First-principles data

clean Si(111)(2×2), adatom–rest-atom model, C atom (in C5H7O2; bonded to O and 2 C; one of 2 alike) of reacted acetylacetone (enol) (split into C5H7O2 (on Si) and H (on Si)), 0.65 nm⁻² coverage by r2SCAN on r2SCAN+rVV10 geometries (remark: the real surface's full reconstruction is left out; other products may be lower) => initial-state Bader charge of C (no core hole) 0.59 e
amorphous HfO2 with 6.7 OH per nm², C atom (in C4H10O3P; bonded to 3 H and C) of reacted BuPO3H2 (split into C4H10O3P (on Hf) and H (on O)), coverage 0.42 per nm² by r2SCAN on r2SCAN+rVV10 geometries (remark: one small patch, and a learned potential made the glass; other products may be lower) => initial-state Bader charge of C (no core hole) -0.03 e, QTAIM charge of C in the presence of the core hole, including the hole's charge -1.11 e, change in adsorbate Bader electron population from the ground state to the core-hole state (overestimates electron transfer) 0.05
hydroxyl-terminated alpha-Al2O3(0001) with 5.1 terminal and 5.1 bridging OH groups per square nanometer, C atom (bonded to 2 H, O and C) of intact adsorbed EtOH, 0.73 nm⁻² coverage by r2SCAN on r2SCAN+rVV10 geometries (remark: a bond of the surface opens) => initial-state Bader charge of C (no core hole) 0.49 e, QTAIM charge of C in the presence of the core hole, including the hole's charge -0.58 e, change in adsorbate Bader electron population from the ground state to the core-hole state (overestimates electron transfer) 0.12
bare Co(0001), C atom (bonded to 2 H and 2 C; one of 2 alike) of intact adsorbed BuSH, coverage 1.19 per nm² by r2SCAN on r2SCAN+rVV10 geometries (remark: at best metastable, as a reacted form is lower) => initial-state Bader charge of C (no core hole) 0.04 e, spread of initial-state C 1s binding-energy shifts over like sites (maximum minus minimum) 0.29 eV
bare Pd(111), C atom (in C6H5CoO; bonded to H, 2 C and Co; one of 5 alike) of the adsorbed product of the step CoCp(CO)2 → Co(C5H5)(CO)* + CO*, coverage 0.95 per nm² by r2SCAN on r2SCAN+rVV10 geometries (remark: may be in another magnetic state; the product may have lower forms) => initial-state Bader charge of C (no core hole) -0.11 e, QTAIM charge of C in the presence of the core hole, including the hole's charge -1.25 e, change in adsorbate Bader electron population from the ground state to the core-hole state (overestimates electron transfer) 0.77, spread of initial-state C 1s binding-energy shifts over like sites (maximum minus minimum) 0.08 eV
clean β-Si3N4(10-10) surface, C atom (in C6H17HfN3; bonded to 2 H and N, and to N of the surface) of reacted Hf(NMe2)4 (split into C6H17HfN3 (on N and Si), H (on N) and C2H6N (on Si)), 0.76 nm⁻² coverage by r2SCAN on r2SCAN+rVV10 geometries (remark: other products may be lower) => initial-state Bader charge of C (no core hole) 0.72 e, QTAIM charge of C in the presence of the core hole, including the hole's charge -0.43 e, change in adsorbate Bader electron population from the ground state to the core-hole state (overestimates electron transfer) 0.68
one carbon atom introduced into the amorphous TaN structure, single cell, most stable site, Ta neighbors at 2.09, 2.16, 2.20, 2.22, 2.31, 2.40 Å by r2SCAN meta-GGA (remark: a most stable site has a host atom moved to another place, and a lower one may have been missed; a learned potential made the glass) => Bader charge QB of carbon -1.90 e, rough estimate of the partial volume of carbon 5.0 Å3, max. displacement u_max of the host atoms (reached by N) 2.95 Å
hydroxylated (010) face of beta-Ga2O3 bearing 5.8 terminal and 5.8 bridging OH groups per square nanometer, C atom (in C2H3O2; bonded to 2 O and C) of the adsorbed product of the step OH* + AcOH → OAc* + H2O, 0.73 nm⁻² coverage by r2SCAN on r2SCAN+rVV10 geometries (remark: the product may have lower forms; less sure, as electrons probably drifted into a level that the hole pulls down) => QTAIM charge of C in the presence of the core hole, including the hole's charge 0.41 e, change in adsorbate Bader electron population from the ground state to the core-hole state (overestimates electron transfer) 0.21
clean (111)-oriented Cu2O surface, C atom (bonded to O and 2 C, and to O of the surface) of intact adsorbed hexafluoroacetylacetone (enol), 0.81 nm⁻² coverage by r2SCAN on r2SCAN+rVV10 geometries (remark: another termination may be more stable; the surface is metastable, as it has a lower form; includes a rearrangement of the slab; at best metastable, as a reacted form is lower; less sure, as electrons probably drifted into a level that the hole pulls down) => QTAIM charge of C in the presence of the core hole, including the hole's charge -0.02 e, change in adsorbate Bader electron population from the ground state to the core-hole state (overestimates electron transfer) 0.65
bare W(110), C atom (bonded to H and 2 C, and to 3 W of the surface) of intact adsorbed Mo(C6H6)2, coverage 0.88 per nm² by r2SCAN on r2SCAN+rVV10 geometries (remark: partly dissociated, with a bond stretched by over 18%) => initial-state Bader charge of C (no core hole) -0.40 e, QTAIM charge of C in the presence of the core hole, including the hole's charge -1.17 e, change in adsorbate Bader electron population from the ground state to the core-hole state (overestimates electron transfer) 0.84
surface-hydroxylated m-ZrO2(-111) (4.5 OH_br/nm²), C atom (in C11H19O2; bonded to 3 H and C; one of 6 alike) of reacted 2,2,6,6-tetramethyl-3,5-heptanedione (enol) (split into C11H19O2 (on Zr) and H (on O)), 0.56 nm⁻² coverage by r2SCAN on r2SCAN+rVV10 geometries (remark: other products may be lower) => initial-state Bader charge of C (no core hole) 0.00 e, QTAIM charge of C in the presence of the core hole, including the hole's charge -1.11 e, change in adsorbate Bader electron population from the ground state to the core-hole state (overestimates electron transfer) 0.09, spread of initial-state C 1s binding-energy shifts over like sites (maximum minus minimum) 0.33 eV
bare anatase TiO2(101), C atom (bonded to 3 H and Ga; one of 3 alike) of intact adsorbed GaMe3, coverage 0.86 per nm² by r2SCAN on r2SCAN+rVV10 geometries => initial-state Bader charge of C (no core hole) -0.41 e, QTAIM charge of C in the presence of the core hole, including the hole's charge -1.24 e, change in adsorbate Bader electron population from the ground state to the core-hole state (overestimates electron transfer) 0.13, spread of initial-state C 1s binding-energy shifts over like sites (maximum minus minimum) 0.28 eV
Ru(0001) surface with a monolayer of hydrogen adsorbed at fcc hollow sites, C atom (in a molecule with no bond to the surface; bonded to 3 H and C) of intact adsorbed HexSH, 0.99 nm⁻² coverage by r2SCAN on r2SCAN+rVV10 geometries (remark: the hole is probably overscreened in this small cell) => QTAIM charge of C in the presence of the core hole, including the hole's charge -1.09 e, change in adsorbate Bader electron population from the ground state to the core-hole state (overestimates electron transfer) 0.18
bare Ir(111) surface, C atom (in C8H20N2Si; bonded to 3 H and C; one of 6 alike) of reacted SiH2(NHtBu)2 (split into C8H20N2Si (on Ir) and 2 × H (on Ir)), 0.63 nm⁻² coverage by r2SCAN on r2SCAN+rVV10 geometries (remark: other products may be lower; the hole is probably overscreened in this small cell; a charge-transfer final state, so the main line may lie higher) => QTAIM charge of C in the presence of the core hole, including the hole's charge -1.09 e, change in adsorbate Bader electron population from the ground state to the core-hole state (overestimates electron transfer) 0.44
4H-SiC(0001) surface with one OH bonded to each topmost Si atom, C atom (in CHF2; bonded to H and 2 F, and to O of the surface) of reacted CF2 (turned into CHF2 (with H from the slab, on O)), 1.02 nm⁻² coverage by r2SCAN on r2SCAN+rVV10 geometries (remark: an idealized termination; other products may be lower) => initial-state Bader charge of C (no core hole) 1.75 e, QTAIM charge of C in the presence of the core hole, including the hole's charge 0.74 e, change in adsorbate Bader electron population from the ground state to the core-hole state (overestimates electron transfer) 0.73
clean (10-10)-oriented GaN surface, C atom (in C2H5; bonded to 3 H and C; 2.4 Å above the adsorbate-free surface's top heavy atom) of reacted AlEt3 (split into C2H5Al (on Ga and N) and 2 × C2H5 (on Ga)), 1.01 nm⁻² coverage by r2SCAN on r2SCAN+rVV10 geometries (remark: other products may be lower) => initial-state Bader charge of C (no core hole) -0.03 e, QTAIM charge of C in the presence of the core hole, including the hole's charge -1.11 e, change in adsorbate Bader electron population from the ground state to the core-hole state (overestimates electron transfer) 0.21
hydroxylated rutile SnO2(110) slab, 4.7 terminal OH and 4.7 μ-OH per nm², C atom (in CH3In; bonded to 3 H and In) of the adsorbed product of the step O-H* + O-InMe2* → (O)2InMe* + CH4 (earlier: InMe3 binds at O-H and loses Me as CH4), 0.78 nm⁻² coverage by r2SCAN on r2SCAN+rVV10 geometries (remark: the product may have lower forms) => initial-state Bader charge of C (no core hole) -0.33 e, QTAIM charge of C in the presence of the core hole, including the hole's charge -1.20 e, change in adsorbate Bader electron population from the ground state to the core-hole state (overestimates electron transfer) 0.25
α-cristobalite SiO2(101) with 4.9 single silanols per nm², C atom (in C4H10AlO3; bonded to 2 H, O and C) of the adsorbed product of the step O-AlEt2* + O3 → O-AlEt(CH2CH2-OOOH)* (earlier: AlEt3 monomer binds at O-H and loses Et as C2H6), coverage 0.61 per nm² by r2SCAN on r2SCAN+rVV10 geometries (remark: the product may have lower forms) => initial-state Bader charge of C (no core hole) 0.44 e, QTAIM charge of C in the presence of the core hole, including the hole's charge -0.61 e, change in adsorbate Bader electron population from the ground state to the core-hole state (overestimates electron transfer) 0.08
pristine (010) facet of Pnma NiSi (smallest lattice constant b), C atom (bonded to O and Cr; one of 5 alike) of intact adsorbed Cr(CO)6, 0.89 nm⁻² coverage by r2SCAN on r2SCAN+rVV10 geometries (remark: the thin slab distorts; the surface is metastable, as it has a lower form; at best metastable, as a reacted form is lower) => initial-state Bader charge of C (no core hole) 0.94 e, spread of initial-state C 1s binding-energy shifts over like sites (maximum minus minimum) 0.20 eV
bare Ta(110) surface, C atom (in C4O4W; bonded to O and W) of the adsorbed product of the step W(CO)5* → W(CO)4* + CO* (earlier: W(CO)6 dissociates at its bond to CO), 0.81 nm⁻² coverage by r2SCAN on r2SCAN+rVV10 geometries (remark: the product may have lower forms) => initial-state Bader charge of C (no core hole) 0.81 e, QTAIM charge of C in the presence of the core hole, including the hole's charge 0.16 e, change in adsorbate Bader electron population from the ground state to the core-hole state (overestimates electron transfer) 0.98
O-covered Mo(110) (0.50 ML, threefold sites, 2×1), C atom (in C9H21O3Ti; bonded to 3 H and C; one of 6 alike) of reacted Ti(OiPr)4 (split into C9H21O3Ti (on Mo and O) and C3H7O (on Mo)), 0.55 nm⁻² coverage by r2SCAN on r2SCAN+rVV10 geometries (remark: other products may be lower) => initial-state Bader charge of C (no core hole) -0.01 e, QTAIM charge of C in the presence of the core hole, including the hole's charge -1.08 e, change in adsorbate Bader electron population from the ground state to the core-hole state (overestimates electron transfer) 0.36, spread of initial-state C 1s binding-energy shifts over like sites (maximum minus minimum) 0.24 eV
bare Cu(100), C atom (bonded to 3 H and Si; one of 2 alike) of intact adsorbed SiMe2(NMe2)2, coverage 0.99 per nm² by r2SCAN on r2SCAN+rVV10 geometries => initial-state Bader charge of C (no core hole) -0.77 e, spread of initial-state C 1s binding-energy shifts over like sites (maximum minus minimum) 0.20 eV
ZnO(0001) (wurtzite, hydroxylated, 5.6 bridging OH/nm²), C atom (in C4H12InN2; bonded to 3 H and N; C-N 1.46 Å; one of 2 alike) of the adsorbed product of the step O-H* + In(NMe2)3 → O-In(NMe2)2* + HNMe2, 0.92 nm⁻² coverage by r2SCAN on r2SCAN+rVV10 geometries (remark: the slab has an unscreened polarization field; the product may have lower forms) => initial-state Bader charge of C (no core hole) 0.31 e, QTAIM charge of C in the presence of the core hole, including the hole's charge -0.78 e, change in adsorbate Bader electron population from the ground state to the core-hole state (overestimates electron transfer) 0.17, spread of initial-state C 1s binding-energy shifts over like sites (maximum minus minimum) 0.05 eV
clean (110)-oriented GaAs surface, C atom (bonded to F and 2 C; one of 2 alike) of intact adsorbed hexafluorobutadiene, 0.74 nm⁻² coverage by r2SCAN on r2SCAN+rVV10 geometries => initial-state Bader charge of C (no core hole) 0.54 e, spread of initial-state C 1s binding-energy shifts over like sites (maximum minus minimum) 0.11 eV